Simulation summary

Calculations on Mg$_{4}$TiSiO$_{8}$ (F$\bar{4}$3m, no. 216) with PBEsol yield an elastic tensor component C$_{44}$ of 102.9 GPa, a Hill-averaged Poisson ratio of 0.267, a polycrystalline longitudinal sound velocity of 9.101 km s⁻¹, a polycrystalline transverse sound velocity of 5.134 km s⁻¹ and a θ$_{D}$ from the mean sound velocity of 789.8 K.
With r²SCAN, we obtain for InGa$_{2}$N$_{3}$ (C222, no. 21) a density of 6.470 g/cm³, an average nearest-neighbour interatomic distance of 1.991 Å, a unit-cell edge length a of 4.661 Å, a length of lattice vector b of 13.95 Å and a cell length c of 4.677 Å.
Calculations on MnFePtNi (P4mm, no. 99) ((110) plane strained biaxially by -0.8%) with PBEsol yield a density of states N(E) averaged over approximately E$_{F}$ ± 0.2 eV of 0.779 states/eV per atom, an average Fermi velocity of 3.422 10⁵ m/s, a DOS spin polarization near E$_{F}$ of -37.29 %, a maximum local spin moment of 3.401 Bohr magnetons, an E(ε) − E(0) of 1.457 meV atom⁻¹ and a mean in-plane stress σ$_{∥}$ (positive = tensile) of -2.240 GPa.
With PBE, we obtain for ScCo$_{6}$P$_{4}$ (P$\bar{6}$m2, no. 187) a net spin moment of 0.00 Bohr magnetons per atom.
Calculations on GeSi$_{2}$N$_{4}$ (P2$_{1}$/m, no. 11) ((100) plane strained biaxially by +1%) with PET-OMat-S (machine-learned potential) yield an E(ε) − E(0) of 2.870 meV atom⁻¹ and a mean in-plane stress σ$_{∥}$ (positive = tensile) of 4.074 GPa.
Calculations on polarite (BiPd) with SCAN (remark: doubtful: it includes the strain energy of another functional's geometry) yield a formation energy of -0.22 eV per atom.
With r²SCAN, we obtain for ε-TiH$_{2}$ (I4/mmm, no. 139) ((001) plane strained biaxially by +1.6%) a (001) out-of-plane strain of -1.738 %.
Calculations on YScGa$_{4}$N$_{6}$ (Cm, no. 8) ((100) plane strained biaxially by +0.8%) with r²SCAN yield a longest center-to-vertex distance in the Sc coordination polyhedron of 2.132 Å and a (100) out-of-plane strain of -0.815 %.